DFT results

We ran RPBE on Hf diffusion along the (11-22)[1-100] symmetric tilt grain boundary in hcp Ru (remark: the same calculation in r2SCAN missed its lab check) and found that its energy barrier for migration along [1$\bar{1}$00] of the pair formed by Hf on a Ru site and a Ru vacancy is 2.37 eV and its energy barrier for migration along [11$\bar{2}$$\bar{3}$] of the pair formed by Hf on a Ru site and a Ru vacancy is 1.87 eV.